Fe2AlSi (#123) / r²SCAN / μ0M 0.11 T / spin polarization ratio at the Fermi level -63 %
Cs2Ag2CdCl6 (#166) / r2SCAN+rVV10 / electron mass m* in the basal (ab) plane 0.28 m_e / effective electron mass in the c direction 0.39 m_e
RbLuBeSe3 (#63) / r2SCAN+rVV10 / formation energy relative to the convex hull 19 meV atom⁻¹ / cohesive energy (E_coh) 4.51 eV per atom / ρ 5.38 g/cm3
NaPtPuO6 (#163) / r²SCAN / mean atomic volume 13.6 Å3/atom